{"compound": "trigonal Ag2GaAlO4", "space_group": "P-3m1", "method": "PBEsol, with HSE06's band energies", "weighted mobility of holes [cm²/Vs]": 380, "basal-plane hole mobility (tetragonal, trigonal or hexagonal crystal) [cm²/Vs]": 11}